Task: estimate the LDA result for cubic SrTlO₃ (Pm3̄m).
Answer: density of states within about 0.2 eV of the Fermi level 0.361 states/eV per atom

Q: What does PBEsol give for tetragonal FeCo₂PtN (P4/mmm)?
A: The density of states within about 0.2 eV of the Fermi level is 0.851 states/eV per atom, the spin polarisation near the Fermi level is -59.06 %, the shear modulus (Hill average) is 121.0 GPa, the Young's modulus (Hill average) is 314.3 GPa, the elastic constant C11 is 464.0 GPa and the elastic constant C12 is 176.3 GPa.

Task: estimate the PBEsol result for D1a WNi₄ (uniaxial strain ∥ [110]: +2.4%, transverse dimensions constant).
Answer: density of states within about 0.2 eV of the Fermi level 0.937 states/eV per atom, energy relative to the unstrained cell 7.512 meV/atom and uniaxial stress, positive in tension 8.914 GPa

Q: What does PBEsol give for tetragonal La₄O₃ (I4/mmm) (+1% (001) biaxial strain, out-of-plane dimension fixed)?
A: The density of states within about 0.2 eV of the Fermi level is 0.716 states/eV per atom, the energy relative to the unstrained cell is 3.103 meV/atom and the mean in-plane stress, positive in tension is 2.446 GPa.

Q: What does HSEsol give for orthorhombic IrB (Cmcm) (+3% (010) biaxial strain, out-of-plane dimension fixed)?
A: The density of states within about 0.2 eV of the Fermi level is 0.071 states/eV per atom, the energy relative to the unstrained cell is 41.25 meV/atom and the mean in-plane stress, positive in tension is 19.10 GPa.

Task: estimate the PBEsol result for tetragonal BeMn₃Te₄ (P4̄m2) (remark: not the ground state).
Answer: density of states within about 0.2 eV of the Fermi level 0.444 states/eV per atom, spin polarisation near the Fermi level -56.86 % and largest spin moment on one atom 4.223 μB

Task: estimate the PBEsol result for tetragonal Fe₄Pt₄Ni (I4/mmm) (pressure: 8 GPa).
Answer: density of states within about 0.2 eV of the Fermi level 1.036 states/eV per atom, spin polarisation near the Fermi level -43.22 % and largest spin moment on one atom 2.800 μB

Task: estimate the WC result for tetragonal RhPt₂Cu₄Ni (I4/mmm) (-1.5% (001) biaxial strain, out-of-plane dimension fixed).
Answer: density of states within about 0.2 eV of the Fermi level 1.362 states/eV per atom

Q: What does r2SCAN give for ZnHg2SSe2 (P3m1) (at 1.5 GPa)?
A: The density of states within about 0.2 eV of the Fermi level is 0.407 states/eV per atom.

Q: What does vdW-DF-cx give for monoclinic Ca₂Pt₂GaSn₃ (Cm) (pressure: 0.5 GPa)?
A: The density of states within about 0.2 eV of the Fermi level is 0.336 states/eV per atom.

Q: What does vdW-DF3-opt2 give for hexagonal Ta₄CdC₂As (P6̄m2)?
A: The density of states within about 0.2 eV of the Fermi level is 0.336 states/eV per atom.

Task: estimate the r2SCAN result for orthorhombic W₂MoCo₃ (Pmm2) (pressure: 3 GPa).
Answer: density of states within about 0.2 eV of the Fermi level 1.069 states/eV per atom